First-principles data

| compound | symmetry | system | method | remark | result |
|---|---|---|---|---|---|
| Ni$_5$Cu (101) | No. 123 | 9.6 Å slab | GGA-PBEsol | - | electronic density of states near the Fermi level (within about 0.2 eV) 1.560 states/eV per atom; spin polarization near the Fermi level -77.62 %; maximum local spin moment 0.752 μB |
| HfNb2Cr2N5 | R3m | Mo substituting for Cr (site 1 of 2), 1 in 8 | PET-OMat-S (machine-learned potential) | - | energy of substitution 0.39 eV |
| Ti$_4$NbC$_4$ | No. 87 | - | GGA-PBEsol | - | electronic density of states near the Fermi level (within about 0.4 eV) 0.378 states/eV per atom |
| ordered CdS$_{0.75}$Se$_{0.25}$ | No. 6 | neutral vacant cadmium site (site 4 of 4), pure-element reservoirs, 32-atom supercell | r²SCAN+D3(BJ) | - | E$_{form}$ 4.46 eV |
| Hf2Ni4ZnIn | P-3m1 | - | MACE-MPA-0 (machine-learned potential) | - | mean atomic volume 15.2 Å³ per atom |
| CsGaBr4 | Pnma | (001) surface, 10.0 Å film | HSE06 | - | ⟨d$_{NN}$⟩ 2.580 Å; slab thickness between the outermost nuclei 9.048 Å; shortest interatomic distance 2.303 Å |
| Ag14MnAu | P-1 | - | PET-OMat-S (machine-learned potential) | - | mean atomic volume 17.7 Å³ per atom |
| La$_5$Zn$_2$Sn | No. 140 | neutral vacant lanthanum site (14-fold site), pure-element reservoirs, 32-atom supercell | MS-PBEl | doubtful: it includes the strain energy of another functional's geometry | E$_{form}$ 1.70 eV |
| SrPt$_2$ZnGe | No. 119 | - | r²SCAN | - | electronic density of states near the Fermi level (within about 0.2 eV) 0.497 states/eV per atom |
| Na$_4$InBr$_5$ (100) | No. 87 | 14.4 Å slab | sX-LDA | - | electron affinity 2.18 eV |
| CuTi2O5 | C2/c | neutral Cu vacancy, 32-atom cell, from the pure elements | GGA-PBEsol | - | E$_{form}$ 1.91 eV |
| Rh$_3$Co$_5$ | No. 119 | - | r²SCAN | - | electronic density of states near the Fermi level (within about 0.4 eV) 0.823 states/eV per atom; spin polarization near the Fermi level -58.30 %; maximum local spin moment 2.180 μB |
| barium pyroselenite (BaSe$_2$O$_5$) | No. 15 | - | rVV10 | without LO-TO splitting | maximum zone-center phonon frequency (no LO-TO splitting) 794 1/cm |
| W3Ni2N | P4132 | neutral N-on-Ni antisite, 24-atom cell, from the pure elements | optPBE-vdW | doubtful: it includes the strain energy of another functional's geometry | E$_{form}$ 3.28 eV |
| ZrTiPd14 | P4/mmm | neutral Pd vacancy (site 4 of 5), 32-atom cell | optB88-vdW | - | electronic density of states near the Fermi level (within about 0.4 eV) 0.939 states/eV per atom |
| σ-dinickel diphosphate | - | - | HISS | not the ground state | theoretical bandgap 6.34 eV |
| CsVSe$_3$ | No. 20 | - | r²SCAN | - | mean atomic volume 29.3 Å³ per atom |
| ordered In$_{0.6}$Al$_{0.4}$P$_{0.6}$As$_{0.4}$ | No. 44 | neutral antisite indium on the arsenic sublattice (next to 4 In), pure-element reservoirs, 30-atom supercell | revTPSS | doubtful: it includes the strain energy of another functional's geometry | E$_{form}$ 2.38 eV |
| SrLaAu$_3$ (001) | No. 63 | 4.6 Å slab | HSEsol | doubtful: it includes the strain energy of another functional's geometry | surface energy σ 0.91 J/m2 |
| Y$_2$RuNi | No. 225 | - | r²SCAN+rVV10 | - | electronic density of states near the Fermi level (within about 0.2 eV) 0.528 states/eV per atom; average Fermi velocity 4.205 10⁵ m/s |
| Ni3Cu5In4 | P-3m1 | (10-10) surface, 11.1 Å film | GGA-PBEsol | - | electronic density of states near the Fermi level (within about 0.2 eV) 0.505 states/eV per atom |
| InGa2BAs4 | Cm | (010) surface, 7.8 Å film | GGA-PBEsol | - | surface energy σ 0.49 J/m2 |
| WSTe | No. 160 | - | LDA | - | mean atomic volume 20.5 Å³ per atom |
| ordered Ga$_{0.25}$Al$_{0.75}$As$_{0.75}$Sb$_{0.25}$ | No. 38 | beryllium-for-aluminum substitution (next to 2 As and 2 Sb), sublattice concentration 1/12 | r²SCAN | - | energy of substitution 0.92 eV |